Computed values

crystal  space group  case  method  remark  log10 of the equilibrium concentration of dissolved O in atoms per host atom at 100 °C  log10 of the equilibrium concentration of dissolved O in atoms per host atom at 400 °C  log10 of the equilibrium concentration of dissolved O in atoms per host atom at 800 °C
CoSi2  Fm-3m  interstitial O, under 1 bar each of H2O and H2, if no compound forms  PBEsol on rescaled r²SCAN geometries  not checked against measurements  -20.6  -11.7  -7.5